Simulation summary

Within DFT (r2SCAN), Na5RhO4 (C2/m, #12) is found to have a density of 3.30 g/cm³, an energy above competing phases of 27 meV/atom and a cohesive energy of 3.55 eV/atom.
Within DFT (r2SCAN), CsAuTeO5 (C2/m) is found to have a density of 3.95 g/cm³ and a cohesive energy of 3.59 eV/atom.
CsOH (Cmc21) was studied in DFT (r2SCAN), where its density equals 4.47 g/cm³, its energy above competing phases equals -170 meV/atom and its cohesive energy equals 3.36 eV/atom.
Within r²SCAN+rVV10, Bi2S3 (R-3c, #167) is found to have a density of 6.24 g/cm³, an energy above competing phases of 62 meV/atom and a cohesive energy of 3.26 eV/atom. As measured, Bi2S3 (Pnma) has a cohesive energy of 2.89 eV per atom (heats of formation). As measured, Bi2S3 (bismuthinite, Pnma) has a density of 6.78 g/cm³.
Within DFT (r2SCAN), wurtzite ZnS (P63mc) is found to have a density of 4.13 g/cm³ and an energy above competing phases of -598 meV/atom. Experimentally, it has a density of 4.09 g/cm³ (wurtzite 2H, X-ray density).
Ca2Ge2Si (I4_1/amd, #141) was studied in DFT (r2SCAN), where its density equals 3.72 g/cm³, its energy above competing phases equals 65 meV/atom, its cohesive energy equals 3.86 eV/atom and its states at Fermi level equals 0.33 per eV per atom.
Within r²SCAN+U, Na5Co2F12 (P-1, #2) is found to have a density of 3.20 g/cm³ and an energy above competing phases of 1 meV/atom.
NaMgPO4·H2O (Pmn21) was studied in DFT (r2SCAN), where its density equals 2.66 g/cm³, its energy above competing phases equals 18 meV/atom and its cohesive energy equals 4.70 eV/atom.
Within DFT (r2SCAN), HfTaN3 (Pnma, #62) is found to have a density of 11.70 g/cm³ and a cohesive energy of 7.24 eV/atom.
K3Mg4H12 (Im-3m) was studied in DFT (r2SCAN), where its density equals 1.52 g/cm³, its energy above competing phases equals 149 meV/atom, its cohesive energy equals 2.15 eV/atom and its states at Fermi level equals 0.26 per eV per atom.
Within DFT (r2SCAN), LiCuFe2TeS3 (P222_1, #17) is found to have a density of 4.08 g/cm³ and a cohesive energy of 3.86 eV/atom.
Within r²SCAN+rVV10, Ni3TlPbS2 (R-3m, #166) is found to have a density of 9.07 g/cm³, an energy above competing phases of -1 meV/atom, a cohesive energy of 4.13 eV/atom and a states at Fermi level of 0.53 per eV per atom.